DFT results

anatase-type TiO₂ with Ti-site co-doping by 1 Gd and 1 Ta per 16 formula units (most stable of the configurations tested, unstressed, P1 space group) was studied in GGA-PBEsol (remark: not checked against measurements; 4f levels left out), where its calculated band-gap energy equals 2.16 eV. Within DD-PBE0 on r2SCAN+rVV10 geometries, Si-alloyed BaTiO₃ perovskite with 1 Si on the Ti sublattice per 8 formula units (stress-free cell, SG Cm) (remark: not checked against measurements; functionals give different forms of the perovskite cell) is found to have a calculated band-gap energy of 4.10 eV. Within r²SCAN, zinc-blende-type AlN alloyed with In and La at cation fractions of 16.7% and 16.7%, respectively (fully relaxed Al₃₂In₈La₈N₄₈ supercell, one special quasi-random structure) (remark: the same calculation in HSE06 missed its lab check) is found to have a calculated band-gap energy (counting any defect levels) of 2.07 eV. wurtzite AlN co-doped with Mg (16.7% of cation sites) and Ti (16.7% of cation sites) ((0001) epitaxial film, -3% biaxial strain, alloy modeled by one Al₃₂Mg₈Ti₈N₄₈ SQS, polarization reversal of 48 formula units along the lowest path found without constraints) was studied in HSE06 on r2SCAN+rVV10 geometries, where its calculated band-gap energy (at the transition state) equals 2.75 eV. layered hexagonal (held flat) AlN with Ga on 12.5% of the cation sites and La on 12.5% of the cation sites (stress-free, one quasi-random Al36Ga6La6N48 cell) was studied in GGA-PBEsol (remark: the same calculation in HSE06 missed its lab check), where its calculated band-gap energy (counting any defect levels) equals 1.90 eV. Within HSE06 on r2SCAN+rVV10 geometries, perovskite BaZrO3 with 1 Ca for Zr and 1 O vacancy in 8 formula units (lowest arrangement found, stress-free, space group Pm) (remark: not checked against measurements) is found to have a calculated band-gap energy of 4.15 eV. rutile-type TiO₂ with 1 B on the Ti sublattice and 1 F on the O sublattice per 16-formula-unit cell (most stable of the configurations tested, unstressed, P1 space group) was studied in DD-PBE0 on r2SCAN+rVV10 geometries (remark: not checked against measurements; the rutile cell can't hold a distortion that may lower it), where its calculated band-gap energy equals 3.26 eV. Within HSE06 on r2SCAN+rVV10 geometries, wurtzite AlN co-doped with Mg (8.33% of cation sites) and Ti (8.33% of cation sites) (+3% biaxially strained (0001) film, disorder represented by a single Al₄₀Mg₄Ti₄N₄₈ SQS, concerted polarization flip through the flat-layered hexagonal structure) is found to have a calculated band-gap energy (at the transition state) of 2.30 eV. Within HSE06 on r2SCAN+rVV10 geometries, cation-codoped polar orthorhombic Hf₀.₅Zr₀.₅O₂ containing Ge (6.25% of cation sites) and Ti (6.25% of cation sites) (stress-free, one Hf₁₄Zr₁₄Ge₂Ti₂O₆₄ SQS, homogeneous ferroelectric reversal, oxygen shifting across the cation planes via the Pbcm phase) is found to have a calculated band-gap energy (at the transition state) of 4.80 eV. cation-codoped polar orthorhombic HfO₂ containing Ca (3.12% of cation sites) and Mo (3.12% of cation sites) (fully relaxed Hf₃₀CaMoO₆₄ supercell, one special quasi-random structure) was studied in GGA-PBEsol (remark: not checked against measurements), where its calculated band-gap energy (counting any defect levels) equals 1.76 eV. cation-codoped polar orthorhombic HfO₂ containing La (6.25% of cation sites) and Ta (6.25% of cation sites) ((001) film with εxx = εyy = -2% in the film plane, one Hf₂₈La₂Ta₂O₆₄ SQS supercell, all polar units switched together via the tetragonal phase) was studied in HSE06 on r2SCAN+rVV10 geometries, where its calculated band-gap energy (at the transition state) equals 5.44 eV. Within HSE06 on r2SCAN+rVV10 geometries, Y:ZrO₂ in the antipolar Pbca phase, 12.5 cation% Y, with compensating V_O on 3.12% of O sites (epitaxially strained to the (111) plane of the polar phase at 0% biaxial strain, in its own lowest-energy orientation, single Zr₂₈Y₄O₆₂ SQS) (remark: not checked against measurements) is found to have a calculated band-gap energy (counting any defect levels) of 5.24 eV. Within HSE06 on r2SCAN+rVV10 geometries, Pca2₁ HfO₂ with 12.5% Y on cation sites, compensated by vacancies on 3.12% of O sites (epitaxially strained to the (001) plane of the polar phase at -2% biaxial strain, in its own lowest-energy orientation, single Hf₂₈Y₄O₆₂ SQS) (remark: not checked against measurements) is found to have a calculated band-gap energy (counting any defect levels) of 5.42 eV. Within GGA-PBEsol, (Ca, Zr) co-doped layered hexagonal Al₀.₇₅Sc₀.₂₅N with 8.33% Ca and 8.33% Zr on the cation sites, layers held flat (fully relaxed Al₂₈Sc₁₂Zr₄Ca₄N₄₈ supercell, one special quasi-random structure) (remark: the same calculation in HSE06 missed its lab check) is found to have a calculated band-gap energy (counting any defect levels) of 1.25 eV. Within HSE06 on r2SCAN+rVV10 geometries, Pca2₁ Hf₀.₅Zr₀.₅O₂ with 3.12% Zn on cation sites, compensated by vacancies on 1.56% of O sites (epitaxially strained to the (001) plane of the polar phase at -2% biaxial strain, in its own lowest-energy orientation, single Zr₁₆Hf₁₅ZnO₆₃ SQS) (remark: not checked against measurements) is found to have a calculated band-gap energy (counting any defect levels) of 5.17 eV. monoclinic (P21/c) Hf0.5Zr0.5O2 with Si on 6.25% of the cation sites and Ce on 6.25% of the cation sites (stress-free, one quasi-random Hf14Zr14Si2Ce2O64 cell) was studied in r2SCAN+rVV10 (remark: not checked against measurements; the monoclinic phase is strongly distorted), where its calculated band-gap energy (counting any defect levels) equals 2.41 eV.